First-principles data

Calculations on Ba4Nb2TeO12 (space group #160) with r2SCAN yield a √⟨u_c²⟩ of Ba at 298 K of 0.083 angstrom, an rms vibrational amplitude of barium in a direction perpendicular to c at 298 K of 0.083 angstrom, a √⟨u_c²⟩ of Nb at 298 K of 0.060 angstrom, an rms vibrational amplitude of niobium in a direction perpendicular to c at 298 K of 0.065 angstrom, a √⟨u_c²⟩ of Te at 298 K of 0.057 angstrom and an rms vibrational amplitude of tellurium in a direction perpendicular to c at 298 K of 0.055 angstrom.
Calculations on Co(IO3)2 (space group #4) with r2SCAN yield an rms displacement of O along the a axis at 298 K of 0.110 angstrom, a root-mean-square displacement of oxygen atoms along b at 298 K of 0.130 angstrom and a √⟨u_c²⟩ of O at 298 K of 0.113 angstrom.
With r2SCAN, we obtain for CaGe2NbO7 (space group #5) an rms displacement of Ca along the a axis at 298 K of 0.106 angstrom, a root-mean-square displacement of calcium atoms along b at 298 K of 0.083 angstrom, a √⟨u_c²⟩ of Ca at 298 K of 0.146 angstrom, an rms displacement of Ge along the a axis at 298 K of 0.069 angstrom, a root-mean-square displacement of germanium atoms along b at 298 K of 0.073 angstrom and a √⟨u_c²⟩ of Ge at 298 K of 0.071 angstrom.
With r2SCAN+U, we obtain for Mn3WO6 (space group R3) a √⟨u_c²⟩ of Mn at 298 K of 0.094 angstrom, an rms vibrational amplitude of manganese in a direction perpendicular to c at 298 K of 0.080 angstrom, a √⟨u_c²⟩ of W at 298 K of 0.064 angstrom, an rms vibrational amplitude of tungsten in a direction perpendicular to c at 298 K of 0.064 angstrom, a √⟨u_c²⟩ of O at 298 K of 0.090 angstrom and an rms vibrational amplitude of oxygen in a direction perpendicular to c at 298 K of 0.083 angstrom.
With r2SCAN+rVV10, we obtain for ZnMnTeSe (space group R3m) a √⟨u_c²⟩ of Se at 298 K of 0.123 angstrom and an rms vibrational amplitude of selenium in a direction perpendicular to c at 298 K of 0.120 angstrom.
Calculations on Ni2FePdO6 (space group #146) with r2SCAN+U yield a √⟨u_c²⟩ of Ni at 298 K of 0.064 angstrom, an rms vibrational amplitude of nickel in a direction perpendicular to c at 298 K of 0.060 angstrom, a √⟨u_c²⟩ of Fe at 298 K of 0.069 angstrom, an rms vibrational amplitude of iron in a direction perpendicular to c at 298 K of 0.065 angstrom, a √⟨u_c²⟩ of Pd at 298 K of 0.054 angstrom and an rms vibrational amplitude of palladium in a direction perpendicular to c at 298 K of 0.054 angstrom.
With r2SCAN+rVV10, we obtain for ZnSnSbAs (space group #160) a √⟨u_c²⟩ of Zn at 298 K of 0.130 angstrom, an rms vibrational amplitude of zinc in a direction perpendicular to c at 298 K of 0.121 angstrom, a √⟨u_c²⟩ of Sn at 298 K of 0.116 angstrom, an rms vibrational amplitude of tin in a direction perpendicular to c at 298 K of 0.115 angstrom, a √⟨u_c²⟩ of Sb at 298 K of 0.104 angstrom and an rms vibrational amplitude of antimony in a direction perpendicular to c at 298 K of 0.118 angstrom.
With r2SCAN+U, we obtain for MnAsO4·H2O (space group #15) an rms displacement of As along the a axis at 298 K of 0.068 angstrom, a root-mean-square displacement of arsenic atoms along b at 298 K of 0.071 angstrom, a √⟨u_c²⟩ of As at 298 K of 0.072 angstrom, an rms displacement of O along the a axis at 298 K of 0.088 angstrom, a root-mean-square displacement of oxygen atoms along b at 298 K of 0.102 angstrom and a √⟨u_c²⟩ of O at 298 K of 0.103 angstrom.
With r2SCAN+rVV10, we obtain for CsSmSiS4 (space group #19) an rms displacement of Si along the a axis at 298 K of 0.098 angstrom, a root-mean-square displacement of silicon atoms along b at 298 K of 0.099 angstrom, a √⟨u_c²⟩ of Si at 298 K of 0.105 angstrom, an rms displacement of S along the a axis at 298 K of 0.112 angstrom, a root-mean-square displacement of sulfur atoms along b at 298 K of 0.114 angstrom and a √⟨u_c²⟩ of S at 298 K of 0.112 angstrom.
Calculations on Hg2CdS3 (space group Cmc21) with r2SCAN+rVV10 yield an rms displacement of S along the a axis at 298 K of 0.139 angstrom, a root-mean-square displacement of sulfur atoms along b at 298 K of 0.140 angstrom and a √⟨u_c²⟩ of S at 298 K of 0.145 angstrom.
Calculations on BaFeRhO6 (space group #149) with r2SCAN+U yield a √⟨u_c²⟩ of Ba at 298 K of 0.082 angstrom, an rms vibrational amplitude of barium in a direction perpendicular to c at 298 K of 0.105 angstrom, a √⟨u_c²⟩ of Fe at 298 K of 0.086 angstrom, an rms vibrational amplitude of iron in a direction perpendicular to c at 298 K of 0.070 angstrom, a √⟨u_c²⟩ of Rh at 298 K of 0.084 angstrom and an rms vibrational amplitude of rhodium in a direction perpendicular to c at 298 K of 0.068 angstrom.
Calculations on RbBe2F5 (space group C2) with r2SCAN yield an rms displacement of Rb along the a axis at 298 K of 0.138 angstrom, a root-mean-square displacement of rubidium atoms along b at 298 K of 0.140 angstrom, a √⟨u_c²⟩ of Rb at 298 K of 0.170 angstrom, an rms displacement of Be along the a axis at 298 K of 0.109 angstrom, a root-mean-square displacement of beryllium atoms along b at 298 K of 0.116 angstrom and a √⟨u_c²⟩ of Be at 298 K of 0.137 angstrom.
With r2SCAN+rVV10, we obtain for BiI2Br (space group #12) an rms displacement of Bi along the a axis at 298 K of 0.147 angstrom, a root-mean-square displacement of bismuth atoms along b at 298 K of 0.142 angstrom, a √⟨u_c²⟩ of Bi at 298 K of 0.155 angstrom, an rms displacement of I along the a axis at 298 K of 0.167 angstrom, a root-mean-square displacement of iodine atoms along b at 298 K of 0.183 angstrom and a √⟨u_c²⟩ of I at 298 K of 0.152 angstrom.
Calculations on InAl4S7 (space group Pmn21) with r2SCAN yield an rms displacement of S along the a axis at 298 K of 0.114 angstrom, a root-mean-square displacement of sulfur atoms along b at 298 K of 0.120 angstrom and a √⟨u_c²⟩ of S at 298 K of 0.117 angstrom.
Calculations on Ga2AlAsTe3 (space group #8) with r2SCAN+rVV10 yield an rms displacement of Ga along the a axis at 298 K of 0.106 angstrom, a root-mean-square displacement of gallium atoms along b at 298 K of 0.110 angstrom, a √⟨u_c²⟩ of Ga at 298 K of 0.111 angstrom, an rms displacement of Al along the a axis at 298 K of 0.105 angstrom, a root-mean-square displacement of aluminum atoms along b at 298 K of 0.108 angstrom and a √⟨u_c²⟩ of Al at 298 K of 0.102 angstrom.
Calculations on BaAg2GeSe3S (space group #1) with r2SCAN+rVV10 yield an rms displacement of Ag along the a axis at 298 K of 0.175 angstrom, a root-mean-square displacement of silver atoms along b at 298 K of 0.171 angstrom, a √⟨u_c²⟩ of Ag at 298 K of 0.182 angstrom, an rms displacement of Ba along the a axis at 298 K of 0.117 angstrom, a root-mean-square displacement of barium atoms along b at 298 K of 0.123 angstrom and a √⟨u_c²⟩ of Ba at 298 K of 0.115 angstrom.
Calculations on ordered Sc0.25Ga0.75N (space group #8) with r2SCAN yield an rms displacement of N along the a axis at 298 K of 0.068 angstrom, a root-mean-square displacement of nitrogen atoms along b at 298 K of 0.068 angstrom and a √⟨u_c²⟩ of N at 298 K of 0.067 angstrom.
Calculations on ScTi2VO6 (space group #1) with r2SCAN+U yield an rms displacement of V along the a axis at 298 K of 0.064 angstrom, a root-mean-square displacement of vanadium atoms along b at 298 K of 0.063 angstrom, a √⟨u_c²⟩ of V at 298 K of 0.063 angstrom, an rms displacement of O along the a axis at 298 K of 0.072 angstrom, a root-mean-square displacement of oxygen atoms along b at 298 K of 0.071 angstrom and a √⟨u_c²⟩ of O at 298 K of 0.074 angstrom.
Calculations on ZnGa2Te3S (space group #1) with r2SCAN+rVV10 yield an rms displacement of Zn along the a axis at 298 K of 0.119 angstrom, a root-mean-square displacement of zinc atoms along b at 298 K of 0.116 angstrom, a √⟨u_c²⟩ of Zn at 298 K of 0.121 angstrom, an rms displacement of Ga along the a axis at 298 K of 0.109 angstrom, a root-mean-square displacement of gallium atoms along b at 298 K of 0.111 angstrom and a √⟨u_c²⟩ of Ga at 298 K of 0.104 angstrom.
Calculations on Tl3AsO4 (space group P63) with r2SCAN yield a √⟨u_c²⟩ of Tl at 298 K of 0.168 angstrom, an rms vibrational amplitude of thallium in a direction perpendicular to c at 298 K of 0.159 angstrom, a √⟨u_c²⟩ of As at 298 K of 0.118 angstrom, an rms vibrational amplitude of arsenic in a direction perpendicular to c at 298 K of 0.135 angstrom, a √⟨u_c²⟩ of O at 298 K of 0.157 angstrom and an rms vibrational amplitude of oxygen in a direction perpendicular to c at 298 K of 0.170 angstrom.
Calculations on Li3VO4·6H2O (space group #146) with r2SCAN yield a √⟨u_c²⟩ of Li at 298 K of 0.140 angstrom, an rms vibrational amplitude of lithium in a direction perpendicular to c at 298 K of 0.143 angstrom, a √⟨u_c²⟩ of V at 298 K of 0.108 angstrom, an rms vibrational amplitude of vanadium in a direction perpendicular to c at 298 K of 0.104 angstrom, a √⟨u_c²⟩ of O at 298 K of 0.137 angstrom and an rms vibrational amplitude of oxygen in a direction perpendicular to c at 298 K of 0.135 angstrom.
With r2SCAN+rVV10, we obtain for Cd4TeSe3 (space group R3m) a √⟨u_c²⟩ of Cd at 298 K of 0.162 angstrom, an rms vibrational amplitude of cadmium in a direction perpendicular to c at 298 K of 0.157 angstrom, a √⟨u_c²⟩ of Te at 298 K of 0.145 angstrom, an rms vibrational amplitude of tellurium in a direction perpendicular to c at 298 K of 0.155 angstrom, a √⟨u_c²⟩ of Se at 298 K of 0.143 angstrom and an rms vibrational amplitude of selenium in a direction perpendicular to c at 298 K of 0.133 angstrom.
Calculations on LaCuFeO4(O2) (space group #1) with r2SCAN+U yield an rms displacement of Fe along the a axis at 298 K of 0.091 angstrom, a root-mean-square displacement of iron atoms along b at 298 K of 0.084 angstrom, a √⟨u_c²⟩ of Fe at 298 K of 0.085 angstrom, an rms displacement of O along the a axis at 298 K of 0.135 angstrom, a root-mean-square displacement of oxygen atoms along b at 298 K of 0.115 angstrom and a √⟨u_c²⟩ of O at 298 K of 0.111 angstrom.
Calculations on NaGeTaO5 (space group #15) with r2SCAN yield an rms displacement of Na along the a axis at 298 K of 0.145 angstrom, a root-mean-square displacement of sodium atoms along b at 298 K of 0.096 angstrom, a √⟨u_c²⟩ of Na at 298 K of 0.221 angstrom, an rms displacement of Ge along the a axis at 298 K of 0.069 angstrom, a root-mean-square displacement of germanium atoms along b at 298 K of 0.063 angstrom and a √⟨u_c²⟩ of Ge at 298 K of 0.074 angstrom.
Calculations on CdZnS2 (space group Cm) with r2SCAN yield an rms displacement of S along the a axis at 298 K of 0.104 angstrom, a root-mean-square displacement of sulfur atoms along b at 298 K of 0.105 angstrom and a √⟨u_c²⟩ of S at 298 K of 0.104 angstrom.
Calculations on Cu3AsSe2S2 (space group Fmm2) with r2SCAN yield an rms displacement of Cu along the a axis at 298 K of 0.127 angstrom, a root-mean-square displacement of copper atoms along b at 298 K of 0.122 angstrom, a √⟨u_c²⟩ of Cu at 298 K of 0.124 angstrom, an rms displacement of As along the a axis at 298 K of 0.091 angstrom, a root-mean-square displacement of arsenic atoms along b at 298 K of 0.088 angstrom and a √⟨u_c²⟩ of As at 298 K of 0.088 angstrom.
Calculations on BaGeIrO6 (space group #149) with r2SCAN yield a √⟨u_c²⟩ of O at 298 K of 0.095 angstrom and an rms vibrational amplitude of oxygen in a direction perpendicular to c at 298 K of 0.088 angstrom.
Calculations on ScP3O9 (space group #9) with r2SCAN yield an rms displacement of Sc along the a axis at 298 K of 0.074 angstrom, a root-mean-square displacement of scandium atoms along b at 298 K of 0.080 angstrom, a √⟨u_c²⟩ of Sc at 298 K of 0.077 angstrom, an rms displacement of P along the a axis at 298 K of 0.077 angstrom, a root-mean-square displacement of phosphorus atoms along b at 298 K of 0.078 angstrom and a √⟨u_c²⟩ of P at 298 K of 0.079 angstrom.
With r2SCAN, we obtain for Cu3TeS3Cl (space group #160) a √⟨u_c²⟩ of Cl at 298 K of 0.116 angstrom and an rms vibrational amplitude of chlorine in a direction perpendicular to c at 298 K of 0.123 angstrom.
Calculations on AgBS2 (space group P21) with r2SCAN yield an rms displacement of Ag along the a axis at 298 K of 0.183 angstrom, a root-mean-square displacement of silver atoms along b at 298 K of 0.208 angstrom, a √⟨u_c²⟩ of Ag at 298 K of 0.156 angstrom, an rms displacement of B along the a axis at 298 K of 0.136 angstrom, a root-mean-square displacement of boron atoms along b at 298 K of 0.120 angstrom and a √⟨u_c²⟩ of B at 298 K of 0.103 angstrom.
With r2SCAN+rVV10, we obtain for AgCuIn2Te2Se2 (space group #5) an rms displacement of Ag along the a axis at 298 K of 0.178 angstrom, a root-mean-square displacement of silver atoms along b at 298 K of 0.167 angstrom, a √⟨u_c²⟩ of Ag at 298 K of 0.173 angstrom, an rms displacement of Cu along the a axis at 298 K of 0.156 angstrom, a root-mean-square displacement of copper atoms along b at 298 K of 0.149 angstrom and a √⟨u_c²⟩ of Cu at 298 K of 0.151 angstrom.
Calculations on YAgTe2O8 (space group #82) with r2SCAN yield a √⟨u_c²⟩ of O at 298 K of 0.099 angstrom and an rms vibrational amplitude of oxygen in a direction perpendicular to c at 298 K of 0.103 angstrom.